{"compound": "surface of dried amorphous SiO2, with exposed Si atoms under strain and 1.4 free OH per square nanometre", "system": "C atom (bonded to 3 H and C) of intact adsorbed EtOH, surface coverage 0.69 nm⁻²", "method": "PBEsol ΔSCF on r2SCAN+rVV10 geometries", "remark": "its lab check passed, but had no case like this; one small patch, and a learned potential made the glass; the surface is metastable, as it has a lower form", "C 1s XPS binding energy referred to the vacuum level of the surface before adsorption and calibrated to a single measured peak [eV]": 291.36}
{"compound": "bare Mo(110)", "system": "C atom (bonded to H and 2 C, and to Mo of the surface; C-C 1.43 to 1.45 Å, C-surface Mo 2.20 Å; one of 2 alike) of intact adsorbed pyridine, coverage 0.89 per nm²", "method": "r2SCAN ΔSCF on r2SCAN+rVV10 geometries", "remark": "its lab check passed, but had no case like this", "binding energy Eb of the carbon 1s level with respect to the Fermi energy after calibration to one experimental line [eV]": 283.98}
{"compound": "bare (100)-oriented silicon surface with asymmetric dimers in a primitive (2×2) pattern", "system": "C atom (in C3H8N; bonded to 2 H, N and C) of the adsorbed product of the step Hf(NEtMe)4 → Hf(NEtMe)3* + NEtMe*, surface coverage 0.85 nm⁻²", "method": "r2SCAN ΔSCF on r2SCAN+rVV10 geometries", "remark": "its lab check passed, but had no case like this; the product may have lower forms", "C 1s XPS binding energy referred to the vacuum level of the surface before adsorption and calibrated to a single measured peak [eV]": 290.43}
{"compound": "hydroxylated monoclinic HfO2(-111), with 2.3 terminal OH and 2.3 bridging OH per nm²", "system": "C atom (in CH3O3S; bonded to 3 H and S) of reacted MeSO3H (split into CH3O3S (on Hf) and H (on O)), coverage 0.76 per nm²", "method": "HSE06 ΔSCF on r2SCAN+rVV10 geometries", "remark": "its lab check passed, but had no case like this; other products may be lower", "C 1s XPS binding energy referred to the vacuum level of the surface before adsorption and calibrated to a single measured peak [eV]": 290.75}
{"compound": "Ru(0001) surface with a monolayer of hydrogen adsorbed at fcc hollow sites", "system": "C atom (in C4H10AlO; bonded to 3 H and Al) of reacted AlMe2(OiPr) (split into C4H10AlO (on Ru) and CH4 (with H from the slab, with no bond to the surface)), surface coverage 0.99 nm⁻²", "method": "PBEsol ΔSCF on r2SCAN+rVV10 geometries", "remark": "its lab check passed, but had no case like this; other products may be lower", "binding energy Eb of the carbon 1s level with respect to the Fermi energy after calibration to one experimental line [eV]": 283.41}
{"compound": "(0001) face of beta-Si3N4 bearing 6.0 NH2 and 6.0 NH species per square nanometre", "system": "C atom (in C5H5Mg; bonded to H and 2 C; one of 3 alike) of the adsorbed product of the step N-H* + MgCp2 → N-Mg(C5H5)* + CpH, surface coverage 0.67 nm⁻²", "method": "r2SCAN ΔSCF on r2SCAN+rVV10 geometries", "remark": "its lab check passed, but had no case like this; the product may have lower forms", "C 1s XPS binding energy referred to the vacuum level of the surface before adsorption and calibrated to a single measured peak [eV]": 287.65}
{"compound": "clean Rh(111)", "system": "C atom (in CO; bonded to O, and to 3 Rh of the surface; one of 2 alike) of reacted Mo(CO)6 (split into C4MoO4 (on Rh) and 2 × CO (on Rh)), surface coverage 1.01 nm⁻²", "method": "RPBE ΔSCF on r2SCAN+rVV10 geometries", "remark": "its lab check passed, but had no case like this; other products may be lower", "binding energy Eb of the carbon 1s level with respect to the Fermi energy after calibration to one experimental line [eV]": 285.19}
{"compound": "bare Ir(111)", "system": "C atom (in C2H6B; bonded to 3 H and B) of reacted BMe3 (split into C2H6B (on Ir) and CH3 (on Ir)), coverage 0.98 per nm²", "method": "r2SCAN ΔSCF on r2SCAN+rVV10 geometries", "remark": "its lab check passed, but had no case like this; other products may be lower", "binding energy Eb of the carbon 1s level with respect to the Fermi energy after calibration to one experimental line [eV]": 282.92}
{"compound": "bare (110) face of RuAl", "system": "C atom (bonded to 3 H and Si; one of 2 alike) of intact adsorbed SiMe2(NMe2)2, surface coverage 1.00 nm⁻²", "method": "PBEsol ΔSCF on r2SCAN+rVV10 geometries", "remark": "its lab check passed, but had no case like this; the hole is probably overscreened in this small cell", "binding energy Eb of the carbon 1s level with respect to the Fermi energy after calibration to one experimental line [eV]": 284.50}
{"compound": "gaseous 4-methylamino-3-penten-2-one (Hacnac)", "system": "C atom (bonded to O and 2 C), isolated molecule", "method": "RPBE ΔSCF on r2SCAN+rVV10 geometries", "C 1s core ionization energy (vacuum-level reference, calibrated using one measured peak) [eV]": 291.63, "shift in C 1s core ionisation energy relative to carbon attached to 4 H in CH4 gas [eV]": 0.79}
{"compound": "pristine (0001) facet of α-phase Al2O3", "system": "C atom (in C6H18N3Zr; bonded to 3 H and N; C-N 1.47 Å; one of 5 alike) of reacted ZrCp(NMe2)3 (split into C6H18N3Zr (on Al and O) and C5H5 (on Al)), surface coverage 0.73 nm⁻²", "method": "PBEsol ΔSCF on r2SCAN+rVV10 geometries", "remark": "its lab check passed, but had no case like this; other products may be lower", "C 1s XPS binding energy referred to the vacuum level of the surface before adsorption and calibrated to a single measured peak [eV]": 290.85}
{"compound": "hydroxylated wurtzite ZnO(0001), with 5.6 bridging OH per nm²", "system": "C atom (in C6H6N; bonded to N and 2 C) of the adsorbed product of the step OH* + aniline → NHPh* + H2O, coverage 0.92 per nm²", "method": "r2SCAN ΔSCF on r2SCAN+rVV10 geometries", "remark": "the slab has an unscreened polarization field; the slab's own field lowers the top's lines by roughly 0.2 eV against the substrate's; the product may have lower forms", "C 1s XPS binding energy referred to the vacuum level of the surface before adsorption and calibrated to a single measured peak [eV]": 288.80}